First-principles data

Crystal  Symmetry  Method  Result
Cs2TaOCl5  #107  LDA  mean electronic relative permittivity 2.936; long-wavelength refractive index (mean over directions) 1.714; birefringence (extraordinary less ordinary index) -0.058
CaBi2O6  #162  GGA-PBEsol  mean electronic relative permittivity 4.748; long-wavelength refractive index (mean over directions) 2.179